Computed values

Formula	Space group	System	Functional	Energy relative to the diamond structure [meV/atom]
4H-Ge	P63/mmc	started as P63/mmc	PET-OMAD-S (machine-learned potential)	2.75
2H graphite (carbon)	-	P63/mmc before relaxation	RPA@r2SCAN	14.22